We ran optB88-vdW//rev-vdW-DF2 on the reaction cyclo[CH(SiCl2)CHCHCHCH]* → cyclo[CH(SiCl)CHCHCHCH]* + Cl* on Si-terminated hexagonal MoSi2(10-11) (remark: not checked against measurements) and found that its reaction energy (each species adsorbed separately) is -0.37 eV.
We ran RPBE//r²SCAN+rVV10 on the reaction H* + H* → H2(g) (recombinative desorption) at two neighbouring top atoms (Sc-H and Ga-H) on H-covered GaN(0001) (H on three top atoms in four, 1.05 nm² cell) (remark: not checked against measurements) and found that its reaction energy (to the separated products) is 0.56 eV, its reaction energy (to the adsorbed products, before desorption) is 0.49 eV and its desorption energy of the gaseous product is 0.08 eV.
When the reaction AlCpCl* → AlCl* + (Cp)* on Al/Ni-terminated NiAl(110) is calculated with optB88-vdW//rev-vdW-DF2 (remark: this method puts whole depositions too far uphill), the reaction energy (each species adsorbed separately) is 0.33 eV.
We ran RPBE//rev-vdW-DF2 on the reaction cyclo[CH(SiCl2)CHCHCHCH]* → cyclo[CH(SiCl)CHCHCHCH]* + Cl* on Si-terminated TiSi(210) (axes b < c < a) (remark: not checked against measurements) and found that its reaction energy (each species adsorbed separately) is -0.20 eV.
When the reaction O-H* + Ru(EtCp)2 → O-Ru(EtCp)* + EtCpH (Ru(EtCp)2 = bis(ethylcyclopentadienyl)ruthenium) at a full inhibitor layer of butyltrihydroxysilane (bound by Si(nBu)(OH)3 + H* → SiC4H11O2* + H2O; 2.8 per nm²) on amorphous SiO2 with 4.1 OH per nm² (1.45 nm² cell) is calculated with r²SCAN+rVV10 (remark: not checked against measurements; one patch of a glass that a learned potential made; the slab has a lower form), the reaction energy (from the separated reactants to the adsorbed products) is 1.48 eV and the reaction energy (from the separated reactants to the separated products) is 1.67 eV.
When the etch step *WI3 + *I → WI4(g) (the W is an adatom, and takes I from the terrace) on W(110) with 0.9 I/nm² on the terrace (1.13 nm² supercell) is calculated with r²SCAN+rVV10 (remark: not checked against measurements; the initial surface has a lower form; the open-shell product is less sure), the reaction energy (to the separated products) is 8.01 eV.
We ran RPBE//rev-vdW-DF2 on breakdown of CH2OH already adsorbed on iridium (111) into CH2* and OH* (remark: not checked against measurements) and found that its reaction energy (each species adsorbed separately) is 0.18 eV.
We ran optB88-vdW//r²SCAN+rVV10 on the reaction HfI4 → HfI3* + I* at a full inhibitor layer of butylphosphonic acid (bound by BuPO3H2 → PC4H10O3* + ½ H2; 5.7 per nm²), less one molecule per cell, on clean (0001) facet of Ru (surface cell area 1.57 nm²) (remark: not checked against measurements; includes a rearrangement of the surface; the inhibitors move aside, over an unknown barrier; the reference layer relaxed to a lower form) and found that its reaction energy (from the separated reactants to the adsorbed products) is -3.34 eV.
When MoO2(C2H5)F(ads) → MoO2(C2H4)F(ads) + H(ads) on the Mo(110) surface is calculated with RPBE//rev-vdW-DF2 (remark: this method puts whole depositions too far uphill), the reaction energy (each species adsorbed separately) is -0.57 eV.
When CHC(ads) → C2(ads) + H(ads) on Si-terminated IrSi(011) (axes b < a < c) is calculated with optB88-vdW//rev-vdW-DF2 (remark: not checked against measurements), the reaction energy (each species adsorbed separately) is 0.70 eV.
We ran RPBE//rev-vdW-DF2 on SiH2SiH2* → 2 SiH2* on Si-terminated TaSi2(10-12) (remark: not checked against measurements; an adsorbate has partly split) and found that its reaction energy (each species adsorbed separately) is -0.06 eV.
We ran RPBE//r²SCAN+rVV10 on the etch step *Ir + *OH + HCl(g) → *Ir-Cl + H2O(g) (HCl turning OH into H2O; once the site has reacted with 1 HCl) on bare IrO2(110) (1.20 nm² cell) (remark: not checked against measurements) and found that its reaction energy (from the separated reactants to the separated products, at the best site found) is -0.15 eV and its reaction energy (from the separated reactants to the adsorbed products, before desorption) is -0.98 eV.
We ran rev-vdW-DF2 on the reaction Co(CH3NC(CH2)NCH3)(Me-amd)* → Co(Me-amd)* + CH3NC(CH2)NCH3* on Si-terminated CoSi2(111) (Me-amd: N,N'-dimethylacetamidinate) (remark: this method puts whole depositions too far uphill) and found that its reaction energy (each species adsorbed separately) is -0.54 eV.
We ran HSE06-D3(BJ)//r²SCAN+rVV10 on the reaction Ti(NMe2)4 → Ti(NMe2)3* + NMe2* (Ti(NMe2)4 = tetrakis(dimethylamido)titanium) on amorphous HfO2 with 6.7 OH/nm² (surface cell area 1.19 nm²) (remark: not checked against measurements; one patch of a glass that a learned potential made) and found that its reaction energy (from the separated reactants to the adsorbed products) is -0.78 eV.
When the reaction Si2H6(g) → SiH3* + SiH3* (dissociative adsorption) at the two atoms of one dimer (bare As and bare As) on c(4×4)β reconstruction of clean GaAs(001) (central dimer of the block, 1.28 nm² surface cell) is calculated with rev-vdW-DF2//r²SCAN+rVV10 (remark: not checked against measurements; other bonds change too), the reaction energy (from the separated reactants to the product) is 0.55 eV.
We ran rev-vdW-DF2 on the reaction SiCl2N(C(CH3)(NCH(CH3)2))(CH(CH3)2)* → SiClN(C(CH3)(NCH(CH3)2))(CH(CH3)2)* + Cl* on Ni/Si-terminated NiSi(111) (remark: not checked against measurements; the surface itself rearranges) and found that its reaction energy (each species adsorbed separately) is -0.69 eV.
We ran optB88-vdW//rev-vdW-DF2 on Ta(HN(CH3)2)(NH)(ad) → Ta(NH)(ad) + HN(CH3)2(ad) (ε-TaN(10-11) slab, N termination) (remark: this method puts whole depositions too far uphill) and found that its reaction energy (each species adsorbed separately) is -0.26 eV.
We ran RPBE//rev-vdW-DF2 on the reaction ring-C6* → chain-C6* on Si-terminated MnP-type RhSi(011) (axes b < a < c) (chain-C6: a chain of bare carbon atoms, ring-C6: a ring of bare carbon atoms) (remark: not checked against measurements) and found that its reaction energy (each species adsorbed separately) is -1.15 eV.
We ran HSE06-D3(BJ)//r²SCAN+rVV10 on the reaction [C5H9O2]* + MoO2Cl2 → Cl* + [C5H9O2]MoO2Cl at a full inhibitor layer of pivalic acid (bound by tBuCOOH + OH* → C5H9O2* + H2O; 3.6 per nm²), less one molecule per cell, on amorphous Al2O3 with 7.2 OH/nm² (surface cell area 1.11 nm²) (remark: not checked against measurements; one patch of a glass that a learned potential made; the slab has a lower form) and found that its reaction energy (from the separated reactants to the separated products) is 1.18 eV.
When the reaction H* + H* → H2(g) (recombinative desorption) with one atom from each of two neighbouring top atoms that aren't dimerised (GeH-H and GeH-H) on H-covered Ge(001)-2×1, strained by −1.5% in its plane (2.48 nm² cell) is calculated with rev-vdW-DF2//r²SCAN+rVV10 (remark: not checked against measurements), the reaction energy (to the separated products) is -0.12 eV, the reaction energy (to the adsorbed products, before desorption) is -0.15 eV and the desorption energy of the gaseous product is 0.02 eV.
When the surface reaction acac(ads) + O(ads) → CH3C(O)CHC(CH2)O(ads) + OH(ads) on Rh(211) (acac: acetylacetonate) is calculated with optB88-vdW//rev-vdW-DF2 (remark: not checked against measurements), the reaction energy (each species adsorbed separately) is -0.28 eV.
When the surface reaction CH3CCH* → CH3CC* + H* on the Ni-terminated δ-Ni2Si(100) surface (axes b < a < c) is calculated with RPBE//rev-vdW-DF2 (remark: not checked against measurements), the reaction energy (each species adsorbed separately) is 0.29 eV.
We ran rev-vdW-DF2//r²SCAN+rVV10 on the reaction SiH2(g) + H* → SiH3* (insertion in a surface bond) at a surface Si atom on H-covered Si(001)-(2×1) whose reaction site has one P atom directly underneath (2.36 nm² supercell) (remark: not checked against measurements; a structure isn't fully relaxed) and found that its reaction energy (from the separated reactants to the product) is -2.74 eV.
We ran RPBE//r²SCAN+rVV10 on the reaction Hf(MeCp)2Me(OMe) → C14H19HfO* + H* (by C-H scission; Hf(MeCp)2Me(OMe) = methoxo(methyl)bis(methylcyclopentadienyl)hafnium) on bare Cu(111) (1.48 nm² cell) (remark: not checked against measurements) and found that its reaction energy (from the separated reactants to the adsorbed products, with the surface annealed) is 1.83 eV.
When the reaction TiCpCl* → Ti(Cp)* + Cl* on Al-terminated γ-TiAl(110) is calculated with optB88-vdW//rev-vdW-DF2 (remark: this method puts whole depositions too far uphill), the reaction energy (each species adsorbed separately) is 0.22 eV.
We ran optB88-vdW//rev-vdW-DF2 on CH3N(CH3)CH2CHN(CH3)CH3(ads) → CH3N(CH3)CHCHN(CH3)CH3(ads) + H(ads) on the Co(0001) surface (remark: not checked against measurements) and found that its reaction energy (each species adsorbed separately) is -0.18 eV.
When the dissociation of adsorbed CH4 into adsorbed CH3 and adsorbed H on the Si-terminated (021) surface of C49-TiSi2 (indexed with a < c < b) is calculated with r²SCAN+rVV10//rev-vdW-DF2 (remark: not checked against measurements), the reaction energy (each species adsorbed separately) is -0.73 eV.
When the reaction SiHN(C(CH3)(NCH(CH3)2))(CH(CH3)2)* → SiN(C(CH3)(NCH(CH3)2))(CH(CH3)2)* + H* on Si-terminated NiSi2(111) is calculated with rev-vdW-DF2 (remark: not checked against measurements), the reaction energy (each species adsorbed separately) is -0.08 eV.
When the reaction AlH(Cp)* → Al(Cp)* + H* on Al-terminated RuAl(100) is calculated with rev-vdW-DF2 (remark: this method puts whole depositions too far uphill), the reaction energy (each species adsorbed separately) is 0.59 eV.
We ran r²SCAN+rVV10//rev-vdW-DF2 on BH2OC(CH3)(CHC(CH3)(O))* → BHOC(CH3)(CHC(CH3)(O))* + H* on Ni(111) (remark: not checked against measurements) and found that its reaction energy (each species adsorbed separately) is -0.29 eV.
When the reaction Al(EtCp)(CH3)* → Al(EtCp)* + CH3* on Al/Ir-terminated IrAl(110) is calculated with RPBE//rev-vdW-DF2 (remark: this method puts whole depositions too far uphill), the reaction energy (each species adsorbed separately) is -0.18 eV.
We ran rev-vdW-DF2 on the reaction Ti(NH2)(HI)* → Ti(NH2)* + HI* on N/Ti-terminated TiN(100) (remark: this method puts whole depositions too far uphill) and found that its reaction energy (each species adsorbed separately) is 0.65 eV.